First-principles data

r²SCAN+rVV10 predicts that Li₂TeCl₆ (P-31m) has a magnetic moment of 0.00 μB/atom.